Computed values

Mg3Pt2Ag (space group P4/mmm) by r²SCAN => states at Fermi level with spin-orbit coupling 0.25 per eV per atom
Ti$_4$VBi$_2$ (space group I4/mcm) by r²SCAN => states at Fermi level with spin-orbit coupling 0.86 per eV per atom